Q: What does HSE give for MoAl(110) surface (Fd-3m) (8.7 Å thick layer)?
A: The electronic density of states near the Fermi level (within about 0.2 eV) is 0.457 states/eV per atom.

Task: estimate the HSE result for the (010) surface of Fe3B (Pnma) (6.5 Å film).
Answer: electronic density of states near the Fermi level (within about 0.2 eV) 0.242 states/eV per atom, spin polarization around the Fermi energy 11.77 % and maximum site-projected spin moment 2.955 μ_B

Q: What does r²SCAN give for the (010) surface of Y6PSe3S2 (C2/m) (5.9 Å film) (remark: doubtful)?
A: The electronic density of states near the Fermi level (within about 0.2 eV) is 0.500 states/eV per atom.

Task: estimate the r²SCAN result for BaSrMgIn (F-43m).
Answer: electronic density of states near the Fermi level (within about 0.2 eV) 0.775 states/eV per atom and Fermi-surface average of vF 4.100 10⁵ m/s

Task: estimate the TASK result for the (101) surface of Ti3FeIr2 (P4/mmm) (14.0 Å film).
Answer: electronic density of states near the Fermi level (within about 0.2 eV) 0.547 states/eV per atom

Q: What does HISS give for the (001) surface of Sb3Te2Se2 (C2/m) (14.3 Å film)?
A: The electronic density of states near the Fermi level (within about 0.2 eV) is 0.234 states/eV per atom.

Q: What does r²SCAN give for Nb2Cu(100) surface (I4/mcm) (12.5 Å thick layer)?
A: The electronic density of states near the Fermi level (within about 0.2 eV) is 1.000 states/eV per atom.

Q: What does GGA-PBEsol give for V7Pt(100) surface (I4/mmm) (8.4 Å thick layer)?
A: The electronic density of states near the Fermi level (within about 0.2 eV) is 1.099 states/eV per atom.

Task: estimate the GGA-PBEsol result for BaVNiP2(100) surface (I-4m2) (7.7 Å thick layer).
Answer: electronic density of states near the Fermi level (within about 0.2 eV) 0.468 states/eV per atom, spin polarization around the Fermi energy 47.88 % and maximum site-projected spin moment 1.492 μ_B

Task: estimate the GGA-PBEsol result for Li2MgIn(110) surface (Fm-3m) (7.0 Å thick layer).
Answer: electronic density of states near the Fermi level (within about 0.2 eV) 0.453 states/eV per atom

Q: What does HSE give for FeCo3Ni8(10-10) surface (P-31m) (11.0 Å thick layer) (remark: doubtful: the cells may be in different spin or electronic states, so their differences needn't come from the stated change)?
A: The electronic density of states near the Fermi level (within about 0.2 eV) is 0.165 states/eV per atom, the spin polarization around the Fermi energy is 2.75 % and the maximum site-projected spin moment is 3.403 μ_B.

Q: What does r²SCAN give for BaAuGa(001) surface (P213) (13.8 Å thick layer)?
A: The electronic density of states near the Fermi level (within about 0.2 eV) is 0.447 states/eV per atom.